Computed values

harmonic transition-state theory on r2SCAN+rVV10//rev-vdW-DF2 predicts that CF₂C(O)CC(CF₃)O* → CF₂C(O)CC(CF₂)O* + F* on Al/Cu-terminated η2-CuAl(001) (axes b < c < a) (remark: the same calculation in rev-vdW-DF2 missed its lab check on barriers) has a log10 k_fwd (s⁻¹) at 200 °C of 8.4, a log10 k_fwd (s⁻¹) at 300 °C of 9.1, a log10 k_fwd (s⁻¹) at 400 °C of 9.7 and a log10 of the backward rate constant in site⁻¹ s⁻¹ at 300 °C and unit coverages of -1.7.

transition-state theory on r2SCAN+rVV10 gives the reaction N-H* + SiH2Me2 → N-SiHMe2* + H2 (first ligand exchange) on β-Si3N4(0001) with 6.0 NH2 and 6.0 NH per nm² (1.50 nm² cell) (remark: this method missed its lab check on barriers) a log10 reaction rate (s⁻¹ per free site, from the gas, 1 Torr, 100 °C) of -14.4, a log10 reaction rate (s⁻¹ per free site, from the gas, 1 Torr, 200 °C) of -11.2, a log10 reaction rate (s⁻¹ per free site, from the gas, 1 Torr, 300 °C) of -9.1, a log10 reaction rate (s⁻¹ per free site, from the gas, 1 Torr, 400 °C) of -7.6, a base-10 log of the elementary-step rate constant, in s⁻¹, from the adsorbed initial state at 100 °C of -7.1 and a base-10 log of the elementary-step rate constant, in s⁻¹, from the adsorbed initial state at 200 °C of -3.1.

RPBE predicts that V at the Mo/TiN coincidence phase boundary, (110) plane of Mo against the Ti-terminated (111) plane of TiN (one solute atom per 0.98 nm², matched at 14:13 surface cells, rotated by 0.8°, TiN strained by 0.2% and -2.7%) (remark: the same calculation in r2SCAN missed its lab check; an idealized interface, with no sites tried inside the TiN) has a Rice-Wang change in cleavage work per impurity atom (negative when embrittling), impurity left on the Mo side of the cleaved interface of -0.12 eV.

harmonic transition-state theory on rev-vdW-DF2 gives the reaction Hf(HN(CH3)2)(N(CH3)2)Cp(NH)* → Hf(N(CH3)2)Cp(NH)* + HN(CH3)2* on Hf/N-terminated HfN(100) (remark: this method missed its lab check on barriers) a log10 k_fwd (s⁻¹) at 200 °C of 12.4, a log10 k_fwd (s⁻¹) at 300 °C of 12.6, a log10 k_fwd (s⁻¹) at 400 °C of 12.7 and a log10 of the backward rate constant in site⁻¹ s⁻¹ at 300 °C and unit coverages of 1.3.

r²SCAN gives Na-doped m-Hf₀.₅Zr₀.₅O₂ (P21/c), 6.25 cat% Na, with 4.69% compensating O vacancies (stress-free, one quasi-random Hf15Zr15Na2O61 cell) a mean static dielectric constant at fixed strain of 18.0, a lowest principal static dielectric constant at constant strain of 15.5, an intermediate principal value of the clamped static dielectric tensor of 18.9 and a highest principal static relative permittivity at constant strain of 19.6.

RPBE//r2SCAN+rVV10 predicts that the reaction HCl(g) → HCl(surface, split or whole) on diamond(100)-(2×1) with each dimer atom capped by one H, plus 3.0 nm⁻² adsorbed HCl (1.01 nm² cell) (remark: r2SCAN+rVV10 missed its lab check on metals; a rebuilt layer, which a real surface needn't reach) has an integral reaction energy at this coverage, averaged from zero coverage of 0.59 eV and a mean ΔE_rxn from 2.0 nm⁻² up to this coverage of 0.01 eV.

HSE06 ΔSCF on r2SCAN+rVV10 geometries predicts that a Ge atom (bonded to 4 Cl, and to 2 O of the surface) of intact adsorbed GeCl4 on hydroxylated monoclinic HfO2(-111), with 2.3 terminal OH and 2.3 bridging OH per nm² (coverage 0.76 per nm²) (remark: its lab check passed, but had no case like this; a 3p hole stands in for the 3d one; at best metastable, as a reacted form is lower) has an E_B(Ge 3d5/2) (adsorbate-free surface E_vac = 0, calibrated to one experimental line) of 37.02 eV.

r²SCAN predicts that a chlorine interstitial defect in zinc blende BP [F-43m] (charge +1) has a Cl–P distance to the 2nd nearest P atom of 2.39 Å and a Cl–P stretching force constant for the 2nd nearest P atom of 6.5 eV/Å².

RPBE gives Cl diffusion along the coincidence interface of Ir(111) with bcc Ta(110) (matched at 6:5 surface cells, rotated by 19.5°, Ta strained by 0.8% and -1.3%) (remark: the same calculation in r2SCAN missed its lab check; an idealized interface; metastable, as the host can rebuild around the defect) a sum of migration energy along [-101] and any defect formation energy of 2.69 eV, a sum of migration energy along [1-21] and any defect formation energy of 2.93 eV, a minimum activation energy over directions, referenced to bulk diffusion of -0.29 eV and an activation energy in the easiest direction minus the bulk value, plus the segregation energy of -1.91 eV.

HSE predicts that a calcium-on-boron substitution in c-BAs (with the pure elements as reservoirs) (remark: not checked against measurements) has a formation energy ΔE_f with the Fermi level at the center of the bandgap of 4.72 eV, a lowest-formation-energy charge state at midgap of -1 e, a charge-state 0 formation energy (E_F at the VB maximum) of 4.93 eV and a charge-state -1 formation energy (E_F at the VB maximum) of 5.64 eV.

r2SCAN-D4/SMD//B3LYP-D4 predicts that cleavage of the Si–C bond in SiF₃-CH₃, a molecular model of low-k organosilicate glass, by the F⁻ ion in water (6 further explicit waters, etchant at 1 mol/L, associative path) (remark: this method missed its lab check) has an effective activation Gibbs energy at 25 °C (maximum rise above the lowest preceding minimum, reactants included) of 108.0 kJ mol⁻¹ and a log10 of the per-bond transition state theory rate in s⁻¹ at 25 °C in 1 M etchant of -6.1.

r2SCAN+rVV10 predicts that antipolar orthorhombic (Pbca) Hf0.75Zr0.25O2 with Ca on 3.12% of the cation sites and compensating vacancies on 1.56% of the O sites (stress-free, one quasi-random Hf23Zr8CaO63 cell) has an effective coordination number around Ca of 6.0, an average bond length l_av of Ca of 2.300 Å, an effective coordination number around Hf of 6.8, an average bond length l_av of Hf of 2.130 Å, an effective coordination number around Zr of 6.7 and an average bond length l_av of Zr of 2.146 Å.

r2SCAN (VASP) predicts that Nb substituting for Sc at the (111) antiphase boundary in Al₃Sc [Pm-3m] (with a shift of 1/2[1-10], relative to its site in the bulk) (remark: not checked against measurements; the reference site may not be converged) has a site energy at 1.2 Å from the fault center with 11 Al and 1 Sc neighbors of -0.419 eV, a segregation energy at a site with 12 aluminum neighbours, 3.5 Å from the fault centre of -0.080 eV, a segregation energy at a site with 12 aluminum neighbours, 5.9 Å from the fault centre of 0.038 eV and a segregation energy at a site with 12 aluminum neighbours, 8.3 Å from the fault centre of -0.038 eV.

rev-vdW-DF2//r2SCAN+rVV10 predicts that acetylacetone (enol) adsorbed on α-cristobalite SiO2(101) with 4.9 Cl per nm² (coverage 0.61 per nm², intact) (remark: not checked against measurements) has an E_ads (negative for stable adsorption) of -0.39 eV.

r²SCAN predicts that an O atom (bonded to 3 In; 3.79 Å from the defect) at an O vacancy holding one H (charge +1; as H on metal; the missing O was bonded to 4 In; nearest metals In at 2.2 Å, In at 2.3 Å, In at 2.3 Å, In at 2.6 Å and In at 3.9 Å) in In₂O₃ with an amorphous structure (remark: such values missed their lab check; a learned potential made the glass) has a ¹⁷O quadrupolar coupling constant C_Q of 5.19 MHz and a η_Q of 0.57.

RPBE-D3//r2SCAN+rVV10 gives bare Ge(111)-(2×2) with adatoms and rest atoms, with adsorbed NH₂ (coverage 0.60 per nm², reacted: its N on 2 Ge, inserted into a surface bond, and in the surface 1 Ge-Ge bond opened) (remark: the same calculation in r2SCAN+rVV10 missed its lab check; other products may be lower) a reactive adsorption energy from the gas (negative if exothermic) of -2.71 eV.

r²SCAN predicts that a complex of a chlorine-on-oxygen substitution and a sulfur-on-oxygen substitution in beta-Ga₂O₃ (charge +1, on the O site with 3 Ga at 1.84 to 1.94 Å) (remark: such values missed their lab check) has an O 1s binding energy shift relative to defect-free bulk in the initial-state approximation (single atom 2.4 Å from the defect centre) of 0.28 eV, an O 1s binding energy shift relative to defect-free bulk in the initial-state approximation (single atom 2.5 Å from the defect centre) of 0.13 eV, an O 1s binding energy shift from the defect-free crystal in the initial-state approximation, for one atom 2.8 Å from the defect centre (lower value of 2 site types at this distance) of 0.61 eV, an O 1s BE(defective) − BE(pristine), initial state only, single atom, higher-valued of 2 kinds of site at 2.8 Å from the defect centre of 0.71 eV, an O 1s binding energy shift relative to defect-free bulk in the initial-state approximation (single atom 3.2 Å from the defect centre) of 0.77 eV and an O 1s binding energy shift relative to defect-free bulk in the initial-state approximation (single atom 3.4 Å from the defect centre) of 0.52 eV.

r2SCAN+rVV10 on rescaled rev-vdW-DF2 geometries predicts that Pd in place of one Nb atom 2.2 Å below the Nb(110) surface (remark: the same calculation in rev-vdW-DF2 missed its lab check on pure metals) has a substitution energy of Pd for Nb relative to bulk Pd and bulk Nb of -0.37 eV and a segregation energy E_seg with respect to the same type of site at a depth of 4.6 Å (negative if this site is favoured) of 0.57 eV.

TASK on r2SCAN geometries gives P63mc 4H-SiC with 1.56% substitution of C by Mg (7.6×10²⁰ cm⁻³) (periodic array of neutral dopants, site beside 4 Si (hexagonal), at the undoped r2SCAN lattice, site symmetry m, no spin-orbit coupling) (remark: not checked against measurements; another form is close in energy, and other methods may prefer it; one dopant per cell can't show mixed charge states) a number of free charge carriers in the host bands per impurity atom of 0.00.

rev-vdW-DF2 predicts that the loss of one H atom from adsorbed CH₃CH₂OH to the Ru(0001) surface, leaving CH₃CH₂O* and H*, at a C₂H₅ precoverage of 4.9 per nm² (1.02 nm² cell) (remark: the layer has a lower arrangement that the search missed; the layer rearranges into a lower form than its reference; the search may have missed a lower arrangement of the layer) has an oxygen-hydrogen distance in the activated complex (bond being broken) of 1.41 Å, an imaginary frequency of the transition state (magnitude, rigid slab) of 975 cm⁻¹, a net QTAIM charge on the adsorbate in the transition state of -0.39 e and a change in forward activation energy on including zero-point energy of -0.21 eV.

r²SCAN predicts that calcium diffusion by exchange with a vacancy in NbAl₃ [I4/mmm] (on Al's site, paired with a vacancy of Al) (remark: this method missed its lab check) has an activation energy of diffusion at a fixed vacancy concentration of 1.52 eV.

CCSD(T)//ωB97X-D3(BJ) gives the gas-phase ion-pair formation e⁻ + GaCpMe2 → GaCpMe⁺ + CH3⁻ + e⁻ (remark: not checked against measurements) a thermochemical reaction threshold ΔE(0 K) of 8.45 eV.

r2SCAN on HSE06 geometries gives Be on Ga's site next to Zn on Ga's site in wurtzite GaN [P63mc] (charge -1, spin 1/2, about C1 symmetry, nucleus: N with 1 Be at 1.83 Å and 3 Ga at 1.94 to 1.95 Å, 2.82 Å from the atom with the most spin) (remark: in a test radical the isotropic part was over 25% off the all-electron value) a ¹⁴N isotropic hyperfine coupling constant of 13.1 MHz and a ¹⁴N anisotropic hyperfine constant b (A∥ = a + 2b) of 4.39 MHz.

ωB97M-V/SMD//B3LYP-D4 with 12 explicit outer waters predicts that ligand substitution in aqueous medium ([Zr(OH)₄(H₂O)₂] + C₆H₉N₃O₂ ⇄ [Zr(C₆H₈N₃O₂)(OH)₃(H₂O)] + 2 H₂O) (ligand, in any protonation state: L-histidinate) (remark: not checked against measurements, and ωB97M-V/SMD's mean absolute error on binding constants is 2.5 log units) has a log K at 25 °C of 4.0 and a standard reaction Gibbs energy at 25 °C of -22.8 kJ mol⁻¹.